Within HSEsol, a 2D sheet of MoW<sub>2</sub>S<sub>3</sub>Se<sub>3</sub> (remark: doubtful: it includes the strain energy of another functional's geometry) is found to have a mixing energy relative to isostructural WSSe and MoSSe sheets of -1.921 meV/atom.
A 2D sheet of Mo<sub>2</sub>WS<sub>3</sub>Se<sub>3</sub> was studied in GGA-PBEsol (remark: doubtful: the cell and its end members may not have kept one structure), where its mixing energy relative to isostructural WSSe and MoSSe sheets equals -1.989 meV/atom.